First-principles data

| compound | symmetry | system | theory | remark | result |
|---|---|---|---|---|---|
| clean Pt(111) | - | reaction SiMe3* → SiMe2* + Me* (further dissociation; following SiMe3(NMe2) → SiMe3* + NMe2*; the grafted Si is bonded to one Pt of the surface), 1.07 nm² cell | r2SCAN+rVV10 | its electronic state is in doubt | q_Bader of the reacting Pt atom at the TS -0.06 e; q_Bader of the reacting Si atom at the TS 2.63 e; q_Bader of the reacting C atom at the TS -0.65 e |
| scandium trialuminide | Pm-3m | Ni substituting for Sc at the (111) antiphase boundary, with a shift of 1/2[1-10] | PBEsol on rescaled r2SCAN geometries (VASP) | not checked against measurements; the reference site may not be converged; a lower structure may be missing | ΔE_seg (site adjacent to the fault plane, nearest position, negative = segregation favored) -0.507 eV |
| process e⁻ + C2HF → CF⁻ + CH (DEA, gas phase) | - | parent molecule: fluoroacetylene | ωB97M-V//ωB97X-D3(BJ) | not checked against measurements | thermochemical reaction threshold ΔE(0 K) 7.00 eV |
| (110) ZnF2 surface | - | reaction Zn* + 2 F* + 2 HI(g) → Zn vacancy + ZnI2(g) + 2 HF(g) at a top Zn atom (originally bonded to 5 F), 1.65 nm² cell | ωB97M-V//r2SCAN+rVV10 | r2SCAN+rVV10 missed its lab check on which materials etch | overall ΔE per removed atom 1.97 eV |
| first transition state in the aqueous cleavage of the Si-O bond of Si(OSiH3)2(CH3)-OSiH3 (a cluster model of a low-k organosilicate) by HF2⁻ with NH4⁺ | - | 3 further explicit waters, etchant at 1 mol/L, its parts already together, associative path; at this point: Si-F forms | ωB97M-V/SMD//B3LYP-D4 | - | Si(central)–O(leaving) Wiberg index 0.58; IAO partial charge of the central Si 1.78 e; net atomic charge of the leaving O from IAO population analysis -1.01 e; Wiberg bond index of the forming Si–F bond 0.23 |
| clean TiN(100) surface | - | reaction [C2H5O]* + Ru(EtCp)2 → EtCp* + [C2H5O]Ru(EtCp) (Ru(EtCp)2 = bis(ethylcyclopentadienyl)ruthenium) at a full inhibitor layer of ethanol (bound by EtOH → C2H5O* + ½ H2; 6.7 per nm²), 1.78 nm² cell | optB88-vdW//r2SCAN+rVV10 | not checked against measurements; from a constrained structure, not a true saddle | ΔETS (vs. separated reactants) 7.95 eV; activation barrier from the adsorbed state 8.77 eV |
| bare (100) face of Si with tilted dimers in p(2×2) periodicity | - | one impact of a neutral 12 eV He atom, incident along the normal, aimed at a point 0.1 Å from the middle of the widest gap between the top atoms, on a line that passes 2.00 Å from Si 1.4 Å below the top and 0.10 Å from Si 2.7 Å below the top, slab at 0 K, at the moment of the greatest force on the projectile | PBEsol on r2SCAN geometries | not checked against measurements; one trajectory, not a mean | potential energy V (zero for the slab at rest with the projectile far away) 10.38 eV |
| a-Si3N4 surface at coverages of 4.3 nm⁻² for NH2 and 4.3 nm⁻² for NH | - | surface Si atom (bonded to 4 N; 3.6 Å below the adsorbate-free surface's top heavy atom) beside reacted CF3COOH (split into C2F3O2 (on Si) and H (on N)), coverage 0.86 per nm² | HSE06 ΔSCF on r2SCAN+rVV10 geometries | its lab check passed, but had no case like this; one small patch, and a learned potential made the glass; the surface is metastable, as it has a lower form; other products may be lower | BE(Si 2p3/2) relative to E_vac of the surface prior to adsorption (single-line experimental calibration) 105.58 eV; XPS chemical shift of Si 2p3/2 from the substrate component 0.31 eV |
| ferroelectric lithium metatantalate | - | substitutional Al on the Li site (Al_Li) | r2SCAN | - | Q_Bader(Al), q = +2 2.60 e |
| Ti_In-H complex near the amorphous Al2O3/bixbyite In2O3(001) interface | - | 3.7 Å into the bixbyite In2O3 from interface 1 | TASK | one site in one model; shallow levels aren't counted | stable defect charge q over the entire band gap of bixbyite-type In2O3 2 e |
| InGaZnO4 (R3m) with Ce on 11.1% of the Ga sites (1.4×10²¹ cm⁻³) | - | crystal with Ga and Zn in separate layers, periodic array of neutral dopants, at the undoped r2SCAN lattice, no spin-orbit coupling | HSE06 on r2SCAN geometries | not checked against measurements; the conduction band edge is ill-defined | doping-induced conduction band edge shift ΔEc for the lowest split level (majority spin) -0.286 eV; spectral weight of the lowest-energy component of the split conduction band edge Ec for majority-spin electrons 38 %; majority-spin energy shift due to doping of the second-lowest-lying level of the split conduction band bottom 0.419 eV; spectral weight of the second-lowest level into which the conduction band edge splits (majority spin) 53 % |
| gaseous Co(NHSi(NH2)3)Cp | - | - | PBE0-D3(BJ)//ωB97X-D3(BJ) | a ground state's spin is unsure | energy of the doublet relative to the quartet 9.7 kJ/mol |
| gas-phase cleavage of the parent ion SeH(NCO)⁺ into the fragment ion Se(NCO)⁺ and atomic H | - | - | ωB97M-V//ωB97X-D3(BJ) | not checked against measurements | energy change on dissociation at 0 K 2.88 eV |
| InGaZnO4 in the amorphous state | - | reaction Ga-O + HF → Ga-F + H-O of one molecule with one Ga-O bond, at one 1.92 Å bond picked as typical, with the attacked Ga bonded to 5 O, and the leaving O to 1 Ga, 2 Zn and 1 In at angles of 102°, 105° and 109° to the bond, in the product | r2SCAN+rVV10 | a learned potential made the glass; other bonds change too; the molecule falls apart with no barrier; the attacked bond doesn't fully break | Ga–O distance (attacked atom to leaving atom) 1.93 angstrom; Ga(attacked)–F(molecule) distance 1.94 angstrom; F(molecule)–H(transferred) distance 2.55 angstrom; distance between the leaving O and the transferred H 1.00 angstrom |
| In2Au2Sr | Pnma | r2SCAN structure, axes b < a < c | PBEsol | - | ballistic-limit conductance per cross-sectional area, current crossing the (111) plane 0.427 ×10¹⁵ S/m² |
| Cu2O(100) with 5.6 bridging OH/nm² (model of native copper oxide) | - | reaction Ru(tmm)(CO)3 → Ru(tmm)(CO)2* + CO (Ru(tmm)(CO)3 = tricarbonyl(trimethylenemethane)ruthenium) at a full inhibitor layer of bis(dimethylamino)dimethylsilane (bound by SiMe2(NMe2)2 + H* → SiC4H12N* + C2H7N; 1.4 per nm²), 1.43 nm² cell | r2SCAN+rVV10 | not checked against measurements | ΔETS (vs. separated reactants) 0.91 eV; activation barrier from the adsorbed state 1.62 eV; transition-state energy difference between the inhibited and uninhibited surfaces (inhibited − uninhibited, each at its best site) 0.45 eV; reaction energy before product desorption, relative to the separated reactants 0.68 eV; reaction energy from the separated reactants to the separated products 1.05 eV |
| ZrO2 in the tetragonal P42/nmc phase | - | clamped to the polar phase's (101) plane at +1% biaxial strain, in its own lowest orientation | r2SCAN+rVV10 | - | effective coordination number of Zr 6.5; mean bond distance of Zr to its bonded neighbours 2.154 angstrom; effective coordination number of O 3.3; mean bond distance of O to its bonded neighbours 2.154 angstrom |
| the reaction CH3CH(CH3)OH* → CH3CH(CH3)O* + H* on Al-terminated Al3Ti(110) | - | - | rev-vdW-DF2 | - | oxygen-hydrogen distance in the activated complex (bond being broken) 1.32 angstrom; magnitude of the imaginary frequency at the transition state in the rigid-slab approximation 1302 cm^-1; net adsorbate charge at the transition state from Bader analysis -0.93 e; zero-point energy correction to the forward activation energy -0.20 eV |
| organosilicate glass (SiCOH) with one methyl group to each Si (modelled as Si22C22O33H66) | - | reaction Si-O + H2 → Si-H + H-O of one molecule with one Si-O bond, at one 1.64 Å bond picked as typical, with the attacked Si bonded to 2 O and 2 C, and the leaving O to 2 Si at an angle of 149° to the bond, at the transition state | r2SCAN+rVV10 | the glass is a bond-switching model | net charge on the attacked Si by Bader partitioning 2.96 e; Bader charge on the leaving O atom -1.51 e; Bader charge q of the attacking H from the incoming molecule -0.49 e; Bader charge of the transferred hydrogen 0.41 e |
| gaseous BBr3⁻ | - | doublet, anion of: boron tribromide | ωB97X-D3(BJ) | - | stockholder (Hirshfeld) charge on B -0.16 e; Hirshfeld (stockholder) charge of each Br atom -0.28 e; Hirshfeld Nα − Nβ for the B atom 0.66; Hirshfeld ρs per Br atom 0.11 |
| amorphous In-Ga oxide (In:Ga = 1:1) | - | O atom (bonded to 1 In and 2 Ga at 1.86 to 2.17 Å), defect-free, quenched sample 4 | LAK on r2SCAN geometries | such values missed their lab check; a learned potential made the glass | oxygen-17 quadrupolar coupling C_Q 3.78 MHz |
| amorphous HfO2 with 6.7 OH per nm², after adsorbing 6.7 HCl per nm² | - | 1.20 nm² cell | HSE06//r2SCAN+rVV10 | a rebuilt layer, which a real surface needn't reach; one patch of a glass that a learned potential made | HOMO level of the slab's upper half relative to vacuum -8.14 eV; conduction band edge of the slab's upper half on the absolute (vacuum) scale -2.75 eV |
| Al(CH3CH(CH2)CH3)2(acac)* → Al(CH3CH(CH2)CH3)(acac)* + CH3CH(CH2)CH3* on the Al/Rh-terminated RhAl(110) surface | - | acac: acetylacetonate | harmonic transition-state theory on RPBE//rev-vdW-DF2 | only an estimate, as no saddle converged; the reactant is unbound in this method, so this means little | log₁₀ of the forward rate constant kf (s⁻¹) at 200 °C 5.6; log₁₀ of the forward rate constant kf (s⁻¹) at 300 °C 6.8; log₁₀ of the forward rate constant kf (s⁻¹) at 400 °C 7.6 |
| a free-standing (100) film of 6 cation layers cut from β (C2/m) Ga2O3 | - | indexed on a 12.2 × 3.0 × 5.8 Å cell, 2×1 cell, with 1 H2O taken up on each face per 35 Å² cell | r2SCAN on r2SCAN+rVV10 geometries | not checked against measurements; sensitive to the arrangement of H | magnitude of the vacuum-level offset between the two faces 0.01 eV |